Computed values

Formula & Space group & System & Functional & net spin magnetization integrated over the cell [μ_B] & max. atomic spin moment m$_{s}$ [μ_B] \\
\hline
zinc-blende ZnSe & F-43m & Zr substituting for Zn, 1 in 16 & LDA & 1.909 & 0.898 \\